compound & theory & remark & energy of a surface-bond-breaking form relative to the ground-state intact form [eV] \\
\hline
a 5-atom Mn cluster on Ru(0001), with a quarter layer of O in hcp hollows (2×2) & r2SCAN+rVV10 & the slab's magnetism may be an artefact; this method missed its lab check; reactions weren't searched for, so a lower one may exist & -3.80 \\
3-atom Fe cluster on β-Si$_3$N$_4$(10-10) with 4.5 NH$_2$ and 4.5 NH per nm² & r2SCAN+rVV10 & this method missed its lab check; reactions weren't searched for, so a lower one may exist & -0.30 \\
Mo5 cluster adsorbed on monolayer MoTe$_2$ & r2SCAN+rVV10 & this method missed its lab check; reactions weren't searched for, so a lower one may exist & -9.43 \\
Pd_6 cluster on clean Si-Co-Si-trilayer-terminated CoSi$_2$(111) & r2SCAN+rVV10 & this method missed its lab check; reactions weren't searched for, so a lower one may exist & 0.00 \\
3-atom magnesium cluster supported on the bare (10-10) surface of wurtzite ZnO & r2SCAN+rVV10 & this method missed its lab check; reactions weren't searched for, so a lower one may exist & -1.40 \\
a 6-atom Mn cluster on TiN(111), with a full layer of F in the places of the next N & r2SCAN+rVV10 & an idealized termination; this method missed its lab check; reactions weren't searched for, so a lower one may exist & -0.98 \\
Ni_3 on hydroxylated monoclinic HfO$_2$(-111) (2.3 terminal, 2.3 bridging OH per nm²) & r2SCAN+rVV10 & this method missed its lab check; reactions weren't searched for, so a lower one may exist & -0.73 \\
Mn_5 cluster on the clean GaAs(110) surface & r2SCAN+rVV10 & this method missed its lab check; reactions weren't searched for, so a lower one may exist & 0.08 \\